a cell of 16 MgO formula units in the NaCl structure with 4 Be substituting for Mg (1 SQS cell, (001) film, biax. strain +2%, sp. gr. P1, apc ≤ bpc) was studied in r2SCAN+rVV10 (remark: this method missed its lab check; r2SCAN+rVV10 missed a lab check of how strain shifts anatase's soft mode), where its a-axis soft-mode frequency equals 318 cm^-1, its soft phonon frequency for polarization along b equals 262 cm^-1, its soft-mode frequency along the c axis equals 442 cm^-1, its fraction of the a-axis ionic permittivity due to the soft mode equals 0.11, its fractional soft-mode contribution to ε_ion along b equals 0.12 and its Δε_soft/ε_ion along c equals 0.09.
CFC(O)O_ads on iridium (111) was studied in rev-vdW-DF2, where its minimum adsorbate–surface O–Ir distance equals 2.01 Å, its minimum adsorbate–surface C–Ir distance equals 2.07 Å, its longest O-C bond length in the adsorbate equals 1.33 Å, its C–C bond distance in the adsorbate equals 1.53 Å and its d(C–F) in the adsorbate equals 1.39 Å.
a (111) superlattice of rock-salt MgO and BeO (2 and 1 cation planes in turn, stress-free, space group P1, pseudocubic axes a ≤ b ≤ c) was studied in PBEsol (remark: not checked against measurements; the rock-salt cell is probably only metastable; the rock-salt cell is far from its ideal form; functionals give different space groups), where its a-axis lattice constant equals 4.170 Å, its unit cell parameter b equals 4.211 Å, its cell length c equals 4.244 Å, its V_cell/Z equals 18.61 Å³ and its maximum deviation of the cell angles from 90° equals 2.7 °.
An ordered monolayer of the phosphonic acid C10H6F17O3P (R-PO(OH)2 → RPO3* + H2, R = 1H,1H,2H,2H-perfluorodecyl) on bare Cu(100) surface (2.25 × 10¹⁴ molecules/cm², 1 per cell) was studied in BEEF-vdW on rev-vdW-DF2 geometries (remark: this kind of calculation missed its lab check; such changes were mostly too negative), where its ΔΦ equals 1.59 eV.
the gas-phase ion-pair formation e⁻ + Rh(CO)(CNMe) → Rh(CNMe)⁻ + CO⁺ + e⁻ (CNMe: methyl isocyanide) was studied in B2GP-PLYP-D3(BJ)//ωB97X-D3(BJ) (remark: not checked against measurements), where its 0 K thermochemical limit for the reaction equals 14.79 eV.
Within LDA, Ba₂TiO₄ in the Ruddlesden-Popper structure ((001) epilayer, in-plane strain 0%, space group I4/mmm, Ruddlesden-Popper prototype axes a ≤ b, monodomain, strain clamped, T = 0 K) (remark: the same calculation in r2SCAN+rVV10 missed its lab check; functionals disagree on whether it's polar) is found to have a minimum principal static relative permittivity of 19.8, an intermediate principal component of the diagonalized static dielectric tensor of 333 and a static dielectric constant εs (largest principal component) of 333.
Within r2SCAN on r2SCAN+rVV10 geometries, the reaction Hf-O + H2O → Hf-OH + H-O of one molecule with one Hf-O bond in HfAl₂O₅ (amorphous) (at one 3.89 Å bond picked for a low transition state and for a low product, with the attacked Hf bonded to 6 O, and the leaving O to 1 Al and 2 Hf at angles of 64°, 67° and 134° to the bond) (remark: the same calculation in r2SCAN+rVV10 missed its lab check on reaction energies; a learned potential made the glass; other bonds change too; the search is unsure in glasses with a metal; the molecule falls apart with next to no barrier; the attacked bond doesn't fully break; counted from a lower form of the glass) is found to have an E(product) − E(empty glass) − E(free molecule) of -1.20 eV.
Within r2SCAN+rVV10 on rescaled r2SCAN geometries, H bound to the Ni vacancy in NiSi (No. 62) (H coordinated by 1 Ni and 1 Si) (remark: not checked against measurements) is found to have a vacancy trapping energy of interstitial hydrogen neglecting zero-point energy (positive when trapping is favorable) of 0.35 eV and a H–vacancy binding energy (relative to interstitial H, positive for attraction, with r2SCAN ZPE correction) of 0.33 eV.
Within optB88-vdW//rev-vdW-DF2, Ti(N(CH3)2)Cl2 adsorbed on Al-terminated γ-TiAl(110) (remark: the same calculation in rev-vdW-DF2 missed its lab check) is found to have an energy of formation from Ti(s), CH₄(g), NH₃(g), HCl(g) and H₂(g) of -3.44 eV.
vacant N site near the junction of Si₃N₄ with the (001) surface of Si (depth 0.3 Å in a-Si₃N₄ from interface 1, site with 3 Si bonds, Fermi level at the Si valence-band maximum, referenced to N₂ molecules) was studied in HISS (remark: one site in one model; the carrier is trapped on other atoms nearby; the defect moves or rebonds away from this site; not converged with the cell's size; not checked against measurements), where its E_f (q = 0) equals 3.44 eV.
Within B3LYP-D4/C-PCM with 12 explicit outer waters, aqueous [Cu(C3H5O3)(H2O)4]⁺ (octahedral, doublet, ligand bound by 1 alcohol OH and 1 carboxyl O, protonated at coordinated alcohol O; ligand, in any protonation state: L-lactate) is found to have a mean copper–carboxyl oxygen bond length of 1.936 Å, a mean bond length from Cu to the ligand's alcohol OH of 2.037 Å, an average Cu–OH₂ bond length of 2.237 Å, a number of hydrogen bonds donated to outer-sphere water molecules of 8 and a hydrogen-bond number NHB (donor: outer waters, acceptor: solute) of 4.
Within PBEsol (partly with r2SCAN force constants) + T-matrix and Boltzmann transport, Mg at the Ga position in alpha-Ga₂O₃ (q = -1, n_def = 1 × 10²⁰ cm⁻³, no scattering by free carriers) (remark: the same calculation in r2SCAN missed its lab check on dopants that give free carriers) is found to have an average phonon-defect relaxation rate 1/τ at 1.5 THz, mass mismatch only of 0.11 ns⁻¹, an average phonon-defect relaxation rate 1/τ at 2 THz, mass mismatch only of 0.36 ns⁻¹, an average phonon-defect relaxation rate 1/τ at 3 THz, mass mismatch only of 2.0 ns⁻¹, an average phonon-defect relaxation rate 1/τ at 4 THz, mass mismatch only of 10 ns⁻¹, an average phonon-defect relaxation rate 1/τ at 6 THz, mass mismatch only of 36 ns⁻¹ and an average phonon-defect relaxation rate 1/τ at 8 THz, mass mismatch only of 42 ns⁻¹.
Within r2SCAN ΔSCF on r2SCAN+rVV10 geometries, an O atom (bonded to C, and to Al of the surface; accepting an H bond from O) of intact adsorbed acetylacetone (enol) on clean α-Al₂O₃(0001) (surface coverage 0.73 nm⁻²) (remark: not checked against measurements; at best metastable, as a reacted form is lower) is found to have an initial-state part of the O 1s shift (relative to O bonded to C in gaseous Hacac) of 1.85 eV.
An O atom (neighbours Ga at 1.86 Å (which has 4 O), Ga at 1.95 Å (4 O), In at 2.05 Å (5 O)) in amorphous InGaZnO4 of low density (4.75 g/cm³) (defect-free, quenched sample 1) was studied in LAK ΔSCF on r2SCAN geometries (remark: not checked against measurements; a learned potential made the glass), where its O 1s core-level shift (CLS) from the mean O binding energy in the pristine film equals 0.66 eV.
the aqueous conversion of [Bi(C2O4)(H2O)6]⁺ (dodecahedral, singlet, ligand bound by 2 carboxyl O) to [Bi(C2O4)(H2O)5]⁺ (capped trigonal prismatic, singlet, ligand bound by 2 carboxyl O) (balanced by liquid water; ligand, in any protonation state: oxalate) was studied in ωB97M-V/SMD//B3LYP-D4 with 12 explicit outer waters and a learned potential's vibrations (remark: not checked against measurements; unsure by about 10 kJ/mol), where its standard Gibbs free energy change at 25 °C equals 10.0 kJ mol⁻¹.
Within r2SCAN, polar orthorhombic (Pca21) Hf0.75Zr0.25O2 with La on 6.25% of the cation sites and compensating vacancies on 1.56% of the O sites (stress-free, one quasi-random Hf23Zr7La2O63 cell) (remark: not checked against measurements) is found to have a B_VRH of 200 GPa and a Hill-averaged shear modulus of 102 GPa.
Within optB88-vdW//rev-vdW-DF2, the reaction (Cp)* → CHCHCHCHCH* on N/Ti-terminated TiN(100) (remark: the same calculation in rev-vdW-DF2 missed its lab check) is found to have a barrier height from the adsorbed reactant to the transition state of 2.40 eV.
Within r2SCAN-D4//rev-vdW-DF2, solid Ru(C5H6ClO2)3 (C5H6ClO2 has SMILES CC(=O)C(Cl)=C(C)[O-]) (hypothetical molecular crystal, C2/c, primitive cell containing 2 f.u., structure prototype: the Fe analog) (remark: the same calculation in rev-vdW-DF2 missed its lab check on differences between like compounds) is found to have a sublimation energy excluding zero-point and thermal contributions of 136.7 kJ mol⁻¹, a latent heat of sublimation at 298 K, estimated by subtracting 2RT from the static energy of 131.7 kJ mol⁻¹ and a D4 term of the sublimation energy excluding zero-point and thermal effects of 92.7 kJ mol⁻¹.
Al at the In position in bixbyite In₂O₃ (No. 206) (charge +1, spin 1/2, on the In site with 6 O at a mean 2.19 Å, about C2 symmetry, nucleus: In with 6 O at 2.12 to 2.24 Å, 5.1 Å from the atom with the most spin, mean of 2 alike) was studied in PBEsol on HSE06 geometries, where its NQCC of ¹¹⁵In equals -129 MHz and its Voronoi spin population of the atom equals 0.000 electrons.
The reaction [C5HF6O2]* + HfCp(NMe2)3 → NMe2* + [C5HF6O2]Hf(C5H5)(NMe2)2* (HfCp(NMe2)3 = (cyclopentadienyl)tris(dimethylamido)hafnium) at a full inhibitor layer of hexafluoroacetylacetone (enol) (bound by Hhfac + OH* → C5HO2F6* + H2O; 2.5 per nm²), less one molecule per cell, on non-crystalline HfO₂ with 6.7 surface OH groups per square nanometer (1.19 nm² supercell, gas pressure 10 Pa) was studied in transition-state theory on optB88-vdW//r2SCAN+rVV10 (remark: not checked against measurements; from a constrained structure, not a true saddle; one patch of a glass that a learned potential made; the reference layer relaxed to a lower form; with estimated vibrations), where its log10 of the forward rate constant from the adsorbed state (s⁻¹) at 250 °C equals -11.7.
Within rev-vdW-DF2, AlClF₂(ads) → AlClF(ads) + F(ads) on IrAl(110) with mixed Al/Ir termination is found to have a breaking Al-F bond distance at the TS of 2.95 Å, an imaginary frequency of the transition state (magnitude, rigid slab) of 99 cm^-1, a transition-state net Bader charge of the adsorbate of -0.44 e and a change in forward activation energy on including zero-point energy of -0.02 eV.
gaseous SeHMe (name: hydrido(methyl)selenium) was studied in ωB97M-V//ωB97X-D3(BJ), where its VIE equals 8.93 eV.
Within transition-state theory on rev-vdW-DF2//r2SCAN+rVV10, Mo(CO)6 adsorbed on a full inhibitor layer of trimethoxy(propyl)silane (bound by Si(nPr)(OMe)3 → SiC5H13O2* + CH2O* + ½ H2; 2.0 per nm²) on bare Mo(110) (1.54 nm² cell) (remark: not checked against measurements; with estimated vibrations) is found to have an activation energy of non-dissociative desorption at 250 °C (Arrhenius) of 0.36 eV, a log10 of the molecular desorption rate constant in s⁻¹ at 150 °C of 12.1 and a log10 of the molecular desorption rate constant in s⁻¹ at 250 °C of 12.9.
the gas-phase dissociative ionization e⁻ + BMe2(NEtMe) → BMe(NEtMe) + CH3⁺ + 2 e⁻ was studied in CCSD(T)//ωB97X-D3(BJ) (remark: not checked against measurements), where its 0 K thermochemical limit for the reaction equals 14.14 eV.
A surface Si atom (bonded to 4 Ti and 2 Si, and to Si of the adsorbate; level with the adsorbate-free surface's top heavy atom) beside reacted Si2H6 (split into 2 × SiH3 (on Si and Ti)) on pristine C54 TiSi₂(001) (surface coverage 0.64 nm⁻²) was studied in r2SCAN ΔSCF on r2SCAN+rVV10 geometries (remark: its lab check passed, but had no case like this; the thin slab distorts; the surface is metastable, as it has a lower form; other products may be lower), where its Si 2p3/2 BE (vs. EF, one-point calibration to experiment) equals 99.21 eV, its Si 2p3/2 binding energy shift relative to the substrate peak equals 0.24 eV, its Si 2p3/2 XPS shift due to initial-state effects, measured from the substrate's own peak equals 0.29 eV and its Si 2p3/2 XPS shift due to final-state effects, measured from the substrate's own peak equals -0.05 eV.
Within transition-state theory on r2SCAN+rVV10, the reaction La-O + H2O → La-OH + H-O of one molecule with one La-O bond in La₂Si₂O₇ (amorphous) (attack on the La of an LaO6 unit at one 2.16 Å bond chosen for a low saddle point, leaving O shared by 3 La at 127° and 138° to that bond) (remark: not checked against measurements; a learned potential made the glass; other bonds change too; the search is unsure in glasses with a metal; the attacked bond doesn't fully break; a higher saddle may lie on the way; no tunnelling or back reaction) is found to have a base-10 logarithm of the unimolecular rate constant in s⁻¹ for reaction of the pre-reactive complex at 400 °C of 9.4, a log10 of the number of reactions per bond per second at 400 °C when equilibrated with the gas at 1 bar of 9.4, a base-10 logarithm of the unimolecular rate constant in s⁻¹ for reaction of the pre-reactive complex at 900 °C of 11.1 and a log10 of the number of reactions per bond per second at 900 °C when equilibrated with the gas at 1 bar of 8.5.
Within LAK on r2SCAN geometries, a Ga atom (bonded to 4 O and 1 H; to 4 O without the defect; 1.78 Å from the defect) at an O vacancy holding two H (charge +2; as one H on metal and a hydroxyl; the missing O was bonded to 3 Ga; nearest metals Ga at 1.6 Å, Ga at 2.0 Å, Ga at 2.7 Å, Ga at 3.4 Å and Ga at 3.4 Å) in amorphous ternary oxide containing gallium and zinc in a mole ratio of 2 to 1 (remark: such values missed their lab check; a learned potential made the glass; includes a lasting rearrangement of the glass) is found to have a ⁷¹Ga NMR quadrupolar coupling parameter C_Q of 23.8 MHz.
Within r2SCAN+rVV10, the reaction GaCl3(g) → GaCl2* + Cl* (dissociative adsorption) at the two atoms of one dimer (bare As and bare As) on clean β2(2×4)-reconstructed GaAs(001) (for a top dimer in a 2.55 nm² periodic cell) (remark: this method missed its lab check on barriers) is found to have a barrier height referenced to the adsorbed state of 2.67 eV, an ETS − E(separated reactants) of 1.01 eV and a reverse barrier of 1.83 eV.
Within HSE06, wurtzite GaN with Zn on 4.17% of the cation sites and Sn on 4.17% of the cation sites (stress-free, one quasi-random Ga44Zn2Sn2N48 cell, single domain) (remark: not checked against measurements) is found to have a stiffness matrix element C11 of 355 GPa, a stiffness matrix element C12 of 131 GPa, a stiffness matrix element C13 of 97 GPa, a stiffness matrix element C33 of 386 GPa and a stiffness matrix element C44 of 96 GPa.
the electron-attachment-induced dissociation of Ge₂H₄ gas into the GeH₂⁻ anion and neutral GeH₂ (parent molecule: digermene) was studied in CCSD(T)//ωB97X-D3(BJ) (remark: not checked against measurements), where its 0 K thermochemical limit for the reaction equals 0.84 eV.
Within DD-r2SCAN, a pair made of a vacant O site and a vacant O site in wurtzite BeO (No. 186) (lowest-energy configuration for each charge state) (remark: not checked against measurements) is found to have a minimum eigenvalue of the elastic dipole tensor P(q = +1), electron chemical potential at the VBM (positive for a defect that expands the host) of -2.8 eV, an elastic dipole P_mid (intermediate eigenvalue, positive for outward expansion of the crystal), charge +1, EF = VBM of -1.9 eV and a maximum principal elastic dipole, charge +1, EF − E_VBM = 0 (positive for expansion) of 3.8 eV.
Within r2SCAN+rVV10, wz-AlN:Ca,Si with 8.33% Ca and 8.33% Si as percentages of all cation sites (single-domain (0001) epitaxial film, 0% biaxial strain, alloy modeled by one Al₄₀Ca₄Si₄N₄₈ SQS) (remark: this method missed its lab check) is found to have a d33,f along the film normal of 4.56 pm/V.